antipolar Pbca phase of HfO$_{2}$ with 3.12% cation-site Y and 1.56% anion-site F substitution, cell and ions relaxed to zero stress, single Hf$_{31}$YO$_{63}$F SQS cell | PBEsol (remark: not checked against measurements) | energy difference from the polar Pca2_1 phase, E − E(Pca2_1) -15.2 meV per formula unit
amorphous HfO$_{2}$ with 6.7 OH/nm², reaction aniline → aniline* (which only swaps a proton with the surface), 1.19 nm² slab cell, gas phase at 10 Pa | transition-state theory on optB88-vdW//r²SCAN+rVV10 (remark: r2SCAN+rVV10 missed its lab check on sticking probabilities; one patch of a glass that a learned potential made; other bonds change too; the product can fall back, so it assumes a further step that takes 1 s; the saddle may be that of another motion; the step only swaps a proton, and leaves the molecule whole; with estimated vibrations) | log10 of the net rate per site in s⁻¹ at 150 °C, for this reaction in the absence of competing ones -0.4 | log10 of the net rate per site in s⁻¹ at 250 °C, for this reaction in the absence of competing ones -1.0 | log10 of the net rate per site in s⁻¹ at 350 °C, for this reaction in the absence of competing ones -3.1 | log10 of the net rate per site in s⁻¹ at 450 °C, for this reaction in the absence of competing ones -4.6